Calculated properties

the third intermediate in the aqueous cleavage of the Si-N bond of Si(NHSiH3)2(OH)-NHSiH3 (a cluster model of silicon nitride) by HO2⁻ (keeping its O-O bond), 3 further explicit waters, etchant at 1 mol/L, associative path; at this point: adduct / B3LYP-D4/C-PCM / distance between the central Si and the leaving N: 2.072 Å
intermediate in the aqueous cleavage of the Si-N bond of Si(OH)3-NHSiH3 (a cluster model of silicon nitride) by water, 6 further explicit waters, in pure water, associative path; at this point: adduct / B3LYP-D4/C-PCM / distance between the central Si and the leaving N: 1.984 Å
the second transition state in the aqueous cleavage of the Si-N bond of SiF3-NHSi(CH3)3 (a cluster model of SiCN) by HF with H3O⁺, 3 further explicit waters, etchant at 1 mol/L, its parts already together, associative path; at this point: Si-N breaks / B3LYP-D4/C-PCM / distance between the central Si and the leaving N: 3.051 Å / absolute value of the imaginary frequency: 200 1/cm
second TS of Si-N bond scission by the HF2⁻ ion in aqueous solution (SiF3-N(SiH3)2 cluster model of silicon nitride), no further explicit waters, etchant at 1 mol/L, associative path; at this point: Si-F forms and H transfer / B3LYP-D4/C-PCM / distance between the central Si and the leaving N: 1.875 Å / absolute value of the imaginary frequency: 418 1/cm / bond-forming Si–F distance: 2.518 Å / angle between the incoming and leaving groups at the reaction center: 64 °